DFT results

At the r²SCAN+rVV10 level, a CsCl-type SmRh(110)/tetragonal Bi₂O₂Te(103) junction (remark: this method failed a lab check: work of separation) shows a work of separation of 2.16 J/m².
According to r²SCAN+rVV10, an orthorhombic YGe(001)/cubic ScPd₃(110) junction, lattice match 2 has a work of separation of 3.21 J/m², a shortest distance across of 2.42 Å and a contact potential of -1.33 eV.
According to r²SCAN+rVV10 with HSE06 band edges, the orthorhombic CaZrO₃(001)/orthorhombic PbZrO₃(100) heterointerface has a valence offset (film less substrate) of -2.44 eV and a conduction offset (film less substrate) of -0.337 eV.
At the r²SCAN+rVV10 level, a fcc Ag(100)/C49 ZrSi₂(010) junction shows a work of separation of 2.26 J/m², a shortest distance across of 2.50 Å and a contact potential of 0.0876 eV.
At the r²SCAN+rVV10 level, Fm-3m K2Se(111) on F-43m CdTe(110) shows a work of separation of 0.163 J/m², a shortest distance across of 3.41 Å and an interface dipole of -0.851 eV.
At the r²SCAN+rVV10 level, a fcc Al(110)/D03 Fe₃Si(110) junction shows a work of separation of 3.15 J/m², a shortest distance across of 2.44 Å and a contact potential of -0.643 eV.
According to r2SCAN, Zn in Cu has a slope of the stacking-fault energy of -2.72 mJ/m² per at.%, a stacking-fault energy of the pure metal of 51.1 mJ/m² and a volume added per dissolved atom of 1.91 Å³.
At the r²SCAN+rVV10 with HSE06 band edges level, I4/mmm Ba2ZrS4(001) on P-1 HfZrO4(001) [baddeleyite (001)] shows a valence offset (film less substrate) of 1.73 eV and a conduction offset (film less substrate) of -2.28 eV.